Simulation summary

With r²SCAN, we obtain for interstitial F next to interstitial H in monoclinic HfO2 (P21/c) (net spin 1 μB at charge -1 and 0 μB at charge -2, in a metastable form at charge -2) (remark: one charge is never the lowest (negative U); the pair isn't bound at some charges; one charge would lose its carrier to a band; from an extrapolated curve; such barriers missed their lab check, and real ones can be far lower) an E_b (Marcus), electron capture, q = -1 of 0.32 eV. Calculations on As on Si's site next to interstitial H in alpha-quartz SiO2 (P3221) (net spin 0 μB at charge 0 and 1 μB at charge -1) with HISS (remark: it has rearranged away from the named sites; one charge is never the lowest (negative U); one vibration describes it poorly; from an extrapolated curve; such barriers missed their lab check, and real ones can be far lower) yield an E_b (Marcus), electron capture, q = 0 of 0.30 eV and a ΔE_b for h⁺ capture (Marcus), initial charge state -1 of 2.29 eV. Calculations on the F-Au pair (Fᵢ–Au_Si) in diamond cubic Si (net magnetization 1 μB (q = +1), 2 μB (q = 0)) with HSE (remark: it has rearranged away from the named sites; the spin is unsure; such barriers missed their lab check, and real ones can be far lower) yield an E_b (Marcus), electron capture, q = +1 of 1.03 eV and a ΔE_b for h⁺ capture (Marcus), initial charge state 0 of 0.21 eV. Calculations on a Be-for-C substitution (Be_C) in 4H-SiC (k-type C site, M = 0 μB (q = +2), M = 1 μB (q = +1), metastable structure at q = +1) with HISS (remark: it has rearranged away from the named sites; one charge is never the lowest (negative U); such barriers missed their lab check, and real ones can be far lower) yield an E_b (Marcus), electron capture, q = +2 of 0.85 eV, a classical barrier for hole capture at charge state +1 (configuration-coordinate diagram) of 0.72 eV and a ΔE_b for h⁺ capture (Marcus), initial charge state +1 of 0.67 eV. Calculations on a Si-for-N substitution (Si_N) in hexagonal GaN (net magnetization 0 μB (q = +5), 1 μB (q = +4)) with HISS (remark: it has rearranged away from the named sites; one charge is never the lowest (negative U); the same atoms are lower as another defect; an unsure charge correction; the carrier changes its orbital on the way; such barriers missed their lab check, and real ones can be far lower) yield an E_b (Marcus), electron capture, q = +5 of 0.94 eV, a classical barrier for hole capture at charge state +4 (configuration-coordinate diagram) of 0.08 eV and a ΔE_b for h⁺ capture (Marcus), initial charge state +4 of 0.00 eV. With HISS, we obtain for the O-H pair (Oᵢ–Hᵢ) in beta-Si₃N₄ (net magnetization 0 μB (q = +1), 1 μB (q = 0)) (remark: a lower electronic state was found; one charge is never the lowest (negative U); the carrier changes its orbital on the way; such barriers missed their lab check, and real ones can be far lower) an E_b (Marcus), electron capture, q = +1 of 0.09 eV, a classical barrier for hole capture at charge state 0 (configuration-coordinate diagram) of 0.30 eV and a ΔE_b for h⁺ capture (Marcus), initial charge state 0 of 0.26 eV.